Computed values

1. InGaZnO4 (indium gallium zinc oxide) in P2/m, #10, defect pair of interstitial H and an O-site vacancy (H_{i}–V_{O}), cation-ordered structure, O site coordinated by 3 In + 1 Zn, average distance 2.12 Å, total magnetic moment 1 μB for q = +2 and 0 μB for q = +1, metastable configuration for q = +1: DD-r2SCAN (remark: one charge is never the lowest (negative U); the pair isn't bound at some charges; one vibration describes it poorly; from an extrapolated curve; such barriers missed their lab check, and real ones can be far lower) classical electron capture barrier at charge +2 from the configuration coordinate diagram 0.03 eV
2. α-quartz SiO2 in P3221, #154, defect pair of interstitial H and a Ga atom occupying a Si lattice site (H_{i}–Ga_{Si}), μ_tot(q = 0) = 0 μB, μ_tot(q = -1) = 1 μB: HISS (remark: it has rearranged away from the named sites; one charge is never the lowest (negative U); one vibration describes it poorly; from an extrapolated curve; such barriers missed their lab check, and real ones can be far lower) classical electron capture barrier at charge 0 from the configuration coordinate diagram 1.18 eV, Marcus barrier for conduction-band electron capture by the 0 charge state 0.45 eV, Marcus barrier for hole capture in charge state -1 1.96 eV